Computed values

Within harmonic transition-state theory on RPBE//rev-vdW-DF2, the reaction Mo(CO)3* → Mo(CO)2* + CO* on Si-terminated Mo5Si3(110) (remark: the saddle has no imaginary mode on a rigid slab; the barrier may be too low, as DFT didn't follow the whole path) is found to have a log10 of the forward rate constant in s⁻¹ (200 °C) of -2.0, a log10 of the forward rate constant in s⁻¹ (300 °C) of 0.7, a log10 of the forward rate constant in s⁻¹ (400 °C) of 2.6 and a log10 of the backward rate constant in s⁻¹ (300 °C, per site at unit coverages) of 0.1. Within r2SCAN+rVV10, the band of the rock of CH3 bonded to Si (mixed with the antisymmetric Si-C stretch of CH3 bonded to Si; the lower in wavenumber of 2 such; one mode per cell) at the reacting site after the step O-H* + SiMe3(OEt) → O-SiMe2(OEt)* + CH4 on amorphous SiO2 with 4.1 OH per nm² (1.5 nm² cell) (remark: one small patch, and a learned potential made the glass; the product may have lower forms) is found to have a share of the named motion in the band of 66 %. Within r²SCAN, interstitial Cl in CaF2 (Fm-3m) (remark: the guest may have taken a host atom's site) is found to have a Bader charge of the Cl atom (defect charge +3) of 1.25 e. Within harmonic transition-state theory on RPBE//rev-vdW-DF2, the elementary step Al(C2H5)2I* → Al(C2H5)I* + C2H5* on the Al-terminated D0₂₃-ZrAl3(110) slab (remark: no saddle, as the path falls straight to the products; a reactant or product has no intact minimum; further bonds break past the saddle) is found to have a log10 of the backward rate constant in s⁻¹ (300 °C, per site at unit coverages) of 9.1. An O atom (bonded to 4 In; 3.92 Å from the defect) at an O vacancy with one H 2.8 Å away (charge -1; as H on metal; the missing O was bonded to 4 In; the metals nearest to the vacant site are In at 1.8 Å, In at 2.1 Å, In at 2.1 Å, In at 2.6 Å and In at 3.7 Å) in amorphous-phase In2O3 was studied in r²SCAN (remark: such values missed their lab check; a learned potential made the glass; it may ionize in a larger cell; metals trap two of the electrons, and in HSE06 such forms are almost never as stable as charge +1), where its quadrupole coupling C_Q of ¹⁷O equals 0.84 MHz and its field-gradient asymmetry η equals 0.65. The ligand transfer F* + TaCl5 → Cl* + TaFCl4, which hands Cl to a top La atom (originally bonded to 9 F) on LaF3(0001) (1.33 nm² cell) was studied in r2SCAN+rVV10 (remark: other bonds change too; the saddle may be that of another motion), where its zero-point correction to the activation barrier (from the adsorbed state) equals -0.01 eV and its zero-point correction to the transition-state energy (relative to the separated reactants) equals 0.02 eV. An O atom (neighbours Ga at 1.85 Å (which has 3 O), Zn at 1.93 Å (5 O), In at 2.07 Å (5 O); 2.33 Å from the defect) at an O vacancy (charge 0; the missing O was bonded to 1 In and 2 Ga; nearest metals Ga at 1.1 Å, Ga at 1.7 Å, In at 2.6 Å, In at 3.0 Å and Zn at 3.3 Å) in amorphous oxide with a metal composition of In:Ga:Zn = 2:1:1 (broadened by 1 eV, energy scale aligned to the experimental peak of ZnO) was studied in r2SCAN with half a core hole (remark: such values missed their lab check; a learned potential made the glass), where its onset of the O K-edge absorption (where the cross-section reaches 0.25 Mb) equals 530.71 eV, its centroid of the O K-edge absorption (over 528 to 548 eV) equals 539.05 eV, its peak energy of the O K-edge absorption (1st of 5 peaks) equals 531.5 eV, its peak energy of the O K-edge absorption (2nd of 5 peaks) equals 534.7 eV, its peak energy of the O K-edge absorption (3rd of 5 peaks) equals 536.9 eV and its peak energy of the O K-edge absorption (4th of 5 peaks) equals 539.2 eV. Within transition-state theory on HSE06-D3(BJ)//r2SCAN+rVV10 with a ωB97M-V cluster correction, the reaction SiHCl3(g) → SiHCl2* + Cl* (dissociative adsorption; SiHCl2 goes to the P atom and Cl to the Si atom) at the two atoms of one dimer (bare Si and bare P) on otherwise H-covered Si(001)-2×1 (2.36 nm² cell) (remark: r2SCAN+rVV10 missed its lab check on barriers) is found to have a log10 of the rate constant of crossing the barrier in s⁻¹ (from the adsorbed state, 800 °C) of 8.3 and a log10 of the rate constant of crossing the barrier in s⁻¹ (from the adsorbed state, 1000 °C) of 8.8. Si-terminated C49-TiSi2(021) with Mg in place of one Si atom 5.4 Å below the surface (a<c<b cell choice) was studied in rev-vdW-DF2 (remark: the real surface would probably be partly covered by its own adatoms), where its height of Mg above the clean surface's top atoms equals -5.59 Å, its displacement of Mg from the lattice site equals 0.42 Å, its distance from Mg to the nearest Si equals 2.56 Å, its distance from Mg to the nearest Ti equals 2.65 Å, its Bader charge of Mg equals 1.40 e and its largest displacement of a host atom equals 0.18 Å. a short-circuited Pt(001)/BaTiO3(001)/Pt(001) capacitor with a tetragonal P4mm film (17 cation planes, BaO-terminated, fcc Pt strained to the film, abrupt single-domain model, Sr in place of all the outermost cations at the top interface, polarized toward the top interface) was studied in LDA on r2SCAN+rVV10 geometries (remark: not checked against measurements), where its out-of-plane electric field in the film (negative if it opposes the polarization) equals -0.5 MV/cm. The Te primary knock-on atom (PKA) in Sb2Te3 (tetradymite structure, PKA bonded to 6 Sb, 140-atom supercell at 0 K, r2SCAN+rVV10 lattice constants, recoil direction [0.09 0.91 -1 -0.23], 41° off the nearest bond direction, impact parameter 0.9 Å to the Te atom 4.3 Å ahead) was studied in r2SCAN molecular dynamics (remark: not checked against measurements), where its threshold displacement energy (for any lasting damage) equals 16.4 eV and its threshold displacement energy (for a Frenkel pair, not necessarily of the struck atom) equals 16.4 eV. Within HSE06 (partly with r2SCAN force constants) + T-matrix and Boltzmann transport, O on Ge's site in zinc-blende GeSi (F-43m) (ordered model, charge -1, 1 unpaired electron, O relaxed off the site, like an interstitial beside a vacancy, no free-carrier scattering, 1e20 defects/cm³, 300 K, relaxation-time approximation) (remark: the same calculation in r2SCAN missed its lab check on dopants that give free carriers; leaves out scattering by the defect's spin or reorientation; from a small supercell, whose images affect the defect strongly; the real, disordered material conducts heat much less well) is found to have a phonon frequency (below which 50% of the heat is carried) of 1.2 THz and a phonon mean free path (below which 50% of the heat is carried) of 820 nm.